According to GGA-PBE, ZnSnN<sub>2</sub> (space group R3m) has a softest optical mode frequency at q = 0 (negative if unstable) of 93.03 cm-1.
According to PET-OMAD-S+D3(BJ) (machine-learned potential), ε-InSe (space group P-6m2) has a softest optical mode frequency at q = 0 (negative if unstable) of 23.81 cm-1.
At the PET-OMAD-S (machine-learned potential) level, Ga<sub>3</sub>AlAs<sub>2</sub>Sb<sub>2</sub> (space group Pmm2) shows a softest optical mode frequency at q = 0 (negative if unstable) of 53.02 cm-1.
According to PET-MAD-S 1.6 (machine-learned potential), Rb<sub>3</sub>Na<sub>2</sub>Br<sub>5</sub> (space group I4/mmm) (same cell size and shape as K<sub>3</sub>Na<sub>2</sub>Br<sub>5</sub>) has a softest optical mode frequency at q = 0 (negative if unstable) of 19.71 cm-1.
According to MACE-MPA-0 (machine-learned potential), Bi<sub>2</sub>FeAlO<sub>6</sub> (space group R3) (remark: not the ground state) has a softest optical mode frequency at q = 0 (negative if unstable) of 77.12 cm-1.
According to SevenNet-0 (machine-learned potential), Co<sub>3</sub>Cu<sub>4</sub>Ti (space group P3m1) has a softest optical mode frequency at q = 0 (negative if unstable) of 27.46 cm-1.
According to PBE+D3(BJ), Hf<sub>2</sub>ZrS<sub>6</sub> (space group R-3) has a softest optical mode frequency at q = 0 (negative if unstable) of 56.80 cm-1.
At the PET-OMAD-S (machine-learned potential) level, Ga2AlBN4 (space group P3m1) shows a softest optical mode frequency at q = 0 (negative if unstable) of 112.0 cm-1.
According to MACE-MPA-0 (machine-learned potential), MgCu2SiO4 (space group P-3m1) has a softest optical mode frequency at q = 0 (negative if unstable) of 77.86 cm-1.
According to GGA-PBEsol, B2 RuAl (under uniaxial strain of +1.6% in the [001] direction, other dimensions fixed) has a softest optical mode frequency at q = 0 (negative if unstable) of 311.8 cm-1.
At the r²SCAN level, VSiC<sub>2</sub> (space group P6<sub>3</sub>mc) shows a softest optical mode frequency at q = 0 (negative if unstable) of 124.2 cm-1.
At the PET-OMAD-S (machine-learned potential) level, ZrN (space group P6<sub>3</sub>/mmc) ((0001)-plane biaxial strain: -1.6%) shows a softest optical mode frequency at q = 0 (negative if unstable) of 181.3 cm-1.
At the PET-OMat-S+D3(BJ) (machine-learned potential) level, In2Ga3P4As (space group Imm2) shows a softest optical mode frequency at q = 0 (negative if unstable) of 54.13 cm-1.
According to GGA-PBE, PtNi<sub>3</sub>Ge<sub>4</sub> (space group Pm) has a softest optical mode frequency at q = 0 (negative if unstable) of 84.97 cm-1.
According to PET-OMAD-S (machine-learned potential), Nb<sub>4</sub>AsP<sub>3</sub> (space group C2) has a softest optical mode frequency at q = 0 (negative if unstable) of 129.2 cm-1.
According to SevenNet-l3i5 (machine-learned potential), Lu<sub>2</sub>ZrN<sub>2</sub>S<sub>2</sub> (space group P-6m2) has a softest optical mode frequency at q = 0 (negative if unstable) of -43.17 cm-1.